{"formula": "(101) orthorhombic CuSnIrS4 surface", "sg": "Imma", "case": "terminated by Sn over Cu, from the bulk band edges", "xc": "DFT-HSE06", "conduction band minimum below the vacuum level [eV]": 3.23}
{"formula": "Ag2HgSiS4", "sg": "Pmn21", "case": "(110) surface, ending in Hg over S, from the bulk band edges", "xc": "DFT-r2SCAN", "conduction band minimum below the vacuum level [eV]": 4.59}
{"formula": "Be3N2", "sg": "Ia-3", "case": "(110) surface, ending in Be6N4 over Be2N, from the bulk band edges", "xc": "DFT-r2SCAN", "conduction band minimum below the vacuum level [eV]": 1.37}
{"formula": "(112) tetragonal PbZrO4 surface", "sg": "I4_1/a", "case": "terminated by 2 O over O, from the bulk band edges", "xc": "DFT-r2SCAN", "conduction band minimum below the vacuum level [eV]": 5.31}
{"formula": "(100) monoclinic Pd(NO3)2 surface", "sg": "P2_1/c", "case": "terminated by a half-occupied layer of O over O, from the bulk band edges", "xc": "DFT-HSE06", "conduction band minimum below the vacuum level [eV]": 4.78}
{"formula": "Ca2TiO4", "sg": "I4/mmm", "case": "(100) surface, ending in Ca2TiO4 over Ca2TiO4, from the bulk band edges", "xc": "DFT-HSE06", "conduction band minimum below the vacuum level [eV]": 2.26}
{"formula": "(100) orthorhombic InBF4 surface", "sg": "Pnma", "case": "terminated by F (out of BF) over B (out of BF) and 2 F, from the bulk band edges", "xc": "DFT-HSE06", "conduction band minimum below the vacuum level [eV]": 2.77}
{"formula": "(11-1) monoclinic YMoO4 surface", "sg": "C2/c", "case": "terminated by a half-occupied layer of O over Mo, from the bulk band edges", "xc": "DFT-HSE06", "conduction band minimum below the vacuum level [eV]": 5.43}
{"formula": "(010) monoclinic CsCO2N6 surface", "sg": "P2_1/c", "case": "terminated by O over CsN, from the bulk band edges", "xc": "DFT-HSE06", "conduction band minimum below the vacuum level [eV]": 2.57}
{"formula": "(110) orthorhombic C6H12Cl2GeSe2 surface", "sg": "Cmc2_1", "case": "terminated by H over Ge, from the bulk band edges", "xc": "r2SCAN+rVV10", "conduction band minimum below the vacuum level [eV]": 2.18}
{"formula": "Zn3Se2S", "sg": "Cc", "case": "(010) surface, ending in Zn2SeS over Zn2Se2, from the bulk band edges", "xc": "DFT-HSE06", "conduction band minimum below the vacuum level [eV]": 3.65}
{"formula": "(001) tetragonal BaGd2PdO5 surface", "sg": "P4/mbm", "case": "terminated by a half-occupied layer of O over BaPd, from the bulk band edges", "xc": "DFT-HSE06", "conduction band minimum below the vacuum level [eV]": 2.37}